Simulation summary

| compound | space group | method | result |
|---|---|---|---|
| TcO3 (technetium oxide) | No. 62 | DFT-HSE06 | E_form -1.19 eV/atom |
| Al1 La1 S5 Si1 | No. 14 | r2SCAN+rVV10 | average volume per atom 23.2 Å^3/atom |